Calculated properties

formula & space group & case & functional & remark & result \\
\hline
Mn2Pd8Ga & C2/m & - & vdW-DF & not the ground state & calculated Eg 0.0 eV \\
La2Cr2CSi2 & I4/mmm & at 6 GPa & GGA-PBEsol & - & cell volume per atom 16 A^3/atom \\